First-principles data

Crystal & Space group & System & Theory & Remark & E_surf [J/m2] \\
\hline
BaCaSi & Pnma & (010) surface, 5.0 Å film & r²SCAN+D3(BJ)-ATM & - & 0.59 \\
(11-20) rhombohedral AuSb surface & R-3m, no. 166 & 8.2 Å thick film & PBEsol & - & 0.60 \\
LiAs & P21/c & (010) surface, 10.5 Å film & LDA & - & 0.76 \\
(1 1 0) tetragonal Sr5AgZn4 surface & P4/mmm, no. 123 & 8.1 Å thick film & PBEsol & - & 0.62 \\
(0 0 1) monoclinic Pd5Te2 surface & C2/m, no. 12 & 11.8 Å thick film & PET-OMat-S (machine-learned potential) & doubtful: a label or description may not fit the structure that was computed & 0.59 \\
(1 0 0) orthorhombic GaAlBAs3 surface & Imm2, no. 44 & 9.4 Å thick film & r²SCAN+D3(BJ) & - & 0.93 \\
(1 0 1) tetragonal Co3PdNi2 surface & P4/mmm, no. 123 & 7.3 Å thick film & PET-OMat-S (machine-learned potential) & - & 2.11 \\
(1 0 0) monoclinic TaW5 surface & C2/m, no. 12 & 4.8 Å thick film & HSE06 & doubtful: it includes the strain energy of another functional's geometry & 4.81 \\
(0 1 0) orthorhombic MnFe3Co2 surface & Cmmm, no. 65 & 6.0 Å thick film & HSE06 & doubtful: it includes the strain energy of another functional's geometry & 2.77 \\
(1 0 0) orthorhombic V3C surface & Pmmn, no. 59 & 4.1 Å thick film & r²SCAN+D3(BJ) & - & 3.04 \\
KBiSSe & R3m & (11-20) surface, 10.4 Å film & PET-OMAD-S+D3(BJ) (machine-learned potential) & - & 0.74 \\
(0 0 1) monoclinic Sc2W2C3 surface & C2/m, no. 12 & 10.3 Å thick film & MACE-MPA-0 (machine-learned potential) & - & 2.00 \\
(0 0 1) tetragonal Ir2Co surface & I4/mmm, no. 139 & 10.9 Å thick film & HSE06 & doubtful: it includes the strain energy of another functional's geometry & 3.21 \\
Pd3Ni7 & C2/m & (110) surface, 10.4 Å film & SevenNet-0 (machine-learned potential) & - & 1.79 \\
(1 0 0) tetragonal TaRh2Zn surface & I4/mmm, no. 139 & 4.1 Å thick film & BLYP & doubtful: it includes the strain energy of another functional's geometry & 1.38 \\
(0 1 0) monoclinic Bi2InS4I surface & C2/m, no. 12 & 9.8 Å thick film & MACE-MPA-0 (machine-learned potential) & - & 0.34 \\
(0 0 1) monoclinic GeSiO4 surface & P2_1/c, no. 14 & 4.7 Å thick film & r²SCAN & - & 1.12 \\
(10-10) hexagonal Mg6RhBi2 surface & P-62m, no. 189 & 14.0 Å thick film & r²SCAN & - & 0.43 \\
(1 1 0) cubic MgYAuAg surface & F-43m, no. 216 & 9.7 Å thick film & PBEsol & - & 1.09 \\
(1 0 0) tetragonal V5Al3 surface & I4/mmm, no. 139 & 5.5 Å thick film & r²SCAN & - & 2.19 \\
Cu6Al & R-3m & (11-20) surface, 5.2 Å film & PET-OMat-S (machine-learned potential) & - & 1.48 \\
NbRhNi & Amm2 & (100) surface, 13.5 Å film & MS0 & doubtful: it includes the strain energy of another functional's geometry & 2.54 \\
(1 0 0) orthorhombic LaBiO3 surface & Pnma, no. 62 & 6.5 Å thick film & MACE-MPA-0 (machine-learned potential) & - & 0.61 \\
(1 1 0) cubic YAuAgAl surface & F-43m, no. 216 & 7.1 Å thick film & PET-OMAD-S (machine-learned potential) & - & 1.01 \\